Q: What does r2SCAN give for YCo2Ge [Pnma]?
A: The mean atomic volume is 16.1 Å³/atom.

Q: What does r2SCAN+rVV10 give for CaBi2O6 (calcium bismuth oxide) [#162]?
A: The mean atomic volume is 14.5 Å³/atom.

Task: estimate the r2SCAN+rVV10 result for Pt3S4 (platinum sulfide) [#69].
Answer: mean atomic volume 23.6 Å³/atom

Q: What does r2SCAN give for Ca3Ta2Nb4O12 (calcium tantalum niobium oxide) [#25]?
A: The mean atomic volume is 12.5 Å³/atom.

Q: What does PBEsol give for intermetallic HfZnGa2 [#123]?
A: The mean atomic volume is 15.9 Å³/atom.

Q: What does r2SCAN give for Zr3BeB5 (zirconium beryllium boride) [#38]?
A: The mean atomic volume is 10.7 Å³/atom.

Q: What does r2SCAN+rVV10 give for K3Nd4InTe8 (potassium neodymium indium telluride) [#166]?
A: The mean atomic volume is 36.4 Å³/atom.

Task: estimate the r2SCAN result for AlSi2ON3 [#176].
Answer: mean atomic volume 10.7 Å³/atom